Computed values

Task: estimate the r²SCAN result for cubic Er6 Zn23 in Fm-3m.
Answer: reflectance (450 nm) 59 %, reflectance (550 nm) 60 %, reflectance (633 nm) 61 % and reflectance (650 nm) 61 %

Task: estimate the r²SCAN result for hexagonal zirconium monotelluride in P-6m2.
Answer: reflectance (450 nm) 40 %, reflectance (550 nm) 43 %, reflectance (633 nm) 44 % and reflectance (650 nm) 45 %

Q: What does r²SCAN give for SrZn2Ga2 in I4/mmm?
A: The reflectance (450 nm) is 50 %, the reflectance (550 nm) is 57 %, the reflectance (633 nm) is 68 % and the reflectance (650 nm) is 70 %.

Task: estimate the r²SCAN result for hexagonal Ga3 Ir1 La3 Sn2 in P-62m.
Answer: reflectance (450 nm) 52 %, reflectance (550 nm) 50 %, reflectance (633 nm) 51 % and reflectance (650 nm) 51 %

Q: What does r²SCAN give for rhombohedral Au2 Bi1 Sn1 in R-3m?
A: The reflectance (450 nm) is 84 %, the reflectance (550 nm) is 82 %, the reflectance (633 nm) is 80 % and the reflectance (650 nm) is 80 %.

Task: estimate the r²SCAN+rVV10 result for orthorhombic Ni1 S5 Ta1 in Cmcm.
Answer: reflectance (450 nm) 38 %, reflectance (550 nm) 48 %, reflectance (633 nm) 46 % and reflectance (650 nm) 45 %

Q: What does r²SCAN give for tetragonal La2 Mg1 Pd3 Si4 in P-4m2?
A: The reflectance (450 nm) is 43 %, the reflectance (550 nm) is 47 %, the reflectance (633 nm) is 51 % and the reflectance (650 nm) is 50 %.

Task: estimate the r²SCAN result for tetragonal N4 Zn1 Zr8 in I4/m.
Answer: reflectance (450 nm) 45 %, reflectance (550 nm) 50 %, reflectance (633 nm) 53 % and reflectance (650 nm) 53 %

Q: What does r²SCAN+U give for tetragonal Fe1 O7 Sr3 Ti1 in I4mm?
A: The reflectance (450 nm) is 21 %, the reflectance (550 nm) is 19 %, the reflectance (633 nm) is 16 % and the reflectance (650 nm) is 15 %.

Q: What does r²SCAN give for rhombohedral Ag3 Pt8 Y1 in R3m?
A: The reflectance (450 nm) is 55 %, the reflectance (550 nm) is 61 %, the reflectance (633 nm) is 62 % and the reflectance (650 nm) is 63 %.

Task: estimate the r²SCAN result for rhombohedral Au9 Ba1 Sb2 in R-3m.
Answer: reflectance (450 nm) 55 %, reflectance (550 nm) 56 %, reflectance (633 nm) 62 % and reflectance (650 nm) 63 %

Q: What does r²SCAN give for cubic Co1 Cu1 Hf1 Ti1 in F-43m?
A: The reflectance (450 nm) is 35 %, the reflectance (550 nm) is 43 %, the reflectance (633 nm) is 47 % and the reflectance (650 nm) is 47 %.